Computed values

Calculations on NaNb4O5F (P4/mmm) (+2% biaxial strain in the (001) plane) with AM05 yield a density of electronic states g(E) within roughly 0.4 eV on either side of the Fermi level of 0.248 states/eV per atom.

Calculations on NiPd$_{2}$Pt$_{5}$Si$_{8}$ (Pm) (ε = +2.4% along [010], all other strain components zero) with PBEsol yield a density of electronic states g(E) within roughly 0.4 eV on either side of the Fermi level of 0.282 states/eV per atom.

With WC, we obtain for VPt2Si3 (Pmc21) a density of electronic states g(E) within roughly 0.4 eV on either side of the Fermi level of 0.354 states/eV per atom.

Calculations on Sn$_{4}$CuAg$_{11}$ (Pm) ((001)-plane biaxial strain: -2%) with PBE (remark: doubtful: the k-mesh, or the interpolation on it, may be too coarse) yield a density of electronic states g(E) within roughly 0.4 eV on either side of the Fermi level of 0.259 states/eV per atom.

Calculations on V$_{2}$NbTa$_{5}$C$_{8}$ (P2/m) (uniaxial strain ∥ [100]: +1%) with r2SCAN yield a density of electronic states g(E) within roughly 0.4 eV on either side of the Fermi level of 0.375 states/eV per atom, an elastic strain energy of 1.747 meV per atom and a σ (uniaxial, tension positive) of 5.324 GPa.

Calculations on Mo$_{2}$WTaSe$_{8}$ (Cm) (uniaxial strain ∥ [001]: +1.5%) with r2SCAN+rVV10 (remark: doubtful) yield a density of electronic states g(E) within roughly 0.4 eV on either side of the Fermi level of 0.252 states/eV per atom.

With LDA, we obtain for orthorhombic tungsten ditelluride a density of electronic states g(E) within roughly 0.4 eV on either side of the Fermi level of 0.302 states/eV per atom.

Calculations on Sb2TaReO8 (I-4) with r2SCAN yield a density of electronic states g(E) within roughly 0.4 eV on either side of the Fermi level of 0.190 states/eV per atom, a spin polarization around the Fermi energy of 52.68 % and a maximum local spin moment of 0.115 μB.

With LDA, we obtain for TaSiC2 (Pm) (-1% biaxial strain in the (001) plane) a density of electronic states g(E) within roughly 0.4 eV on either side of the Fermi level of 0.279 states/eV per atom, an elastic strain energy of 3.524 meV per atom and a mean in-plane stress σ$_{∥}$ (positive = tensile) of -4.271 GPa.

Calculations on HfVSSe3 (P3m1) (+0.5% uniaxial strain along [1-100]) with PBE+D3(BJ) yield a density of electronic states g(E) within roughly 0.4 eV on either side of the Fermi level of 0.437 states/eV per atom, a spin polarization around the Fermi energy of 58.24 %, a maximum local spin moment of 1.159 μB, an elastic strain energy of 0.123 meV per atom and a σ (uniaxial, tension positive) of 0.507 GPa.

With PBEsol, we obtain for Mo$_{4}$ZrRuN$_{6}$ (P3m1) (uniaxial strain ∥ [1$\bar{1}$00]: -2%) a density of electronic states g(E) within roughly 0.4 eV on either side of the Fermi level of 0.545 states/eV per atom.

Calculations on Al$_{8}$Ru$_{4}$Y (I4/mmm) (in the YFe$_{4}$Al$_{8}$ lattice) with RPBE yield a density of electronic states g(E) within roughly 0.4 eV on either side of the Fermi level of 0.659 states/eV per atom.

With PBEsol, we obtain for Sn$_{3}$Fe$_{13}$ (Pm$\bar{3}$m) (under 5 GPa pressure) a density of electronic states g(E) within roughly 0.4 eV on either side of the Fermi level of 0.899 states/eV per atom, a spin polarization around the Fermi energy of -21.41 % and a maximum local spin moment of 2.577 μB.

With PBE+D3(BJ), we obtain for Mo$_{2}$WNbS$_{8}$ (Pmm2) (uniaxial strain ∥ [100]: -1%) (remark: doubtful) a density of electronic states g(E) within roughly 0.4 eV on either side of the Fermi level of 0.230 states/eV per atom.

Calculations on Cu$_{2}$OS (P2$_{1}$/m) (in the Fe$_{2}$OS lattice) with PBEsol yield a density of electronic states g(E) within roughly 0.4 eV on either side of the Fermi level of 0.536 states/eV per atom.

With PBEsol, we obtain for PdPtFeCr (Pmm2) (shear strain of +1.12% between the [001] and [010] directions) a density of electronic states g(E) within roughly 0.4 eV on either side of the Fermi level of 0.951 states/eV per atom, a maximum local spin moment of 2.813 μB, an elastic strain energy of 0.745 meV per atom and a shear stress τ of 1.579 GPa.